{"formula": "B1 CdTe", "case": "+0.75% biaxial strain in the (111) plane", "xc": "DFT-PBEsol", "density of states N(E) averaged over approximately EF ± 0.2 eV [states/eV per atom]": 0.461, "Fermi velocity averaged over the Fermi surface [10⁵ m/s]": 5.941, "E(ε) − E(0) [meV atom⁻¹]": 0.541, "mean biaxial stress (tension positive) [GPa]": 0.525}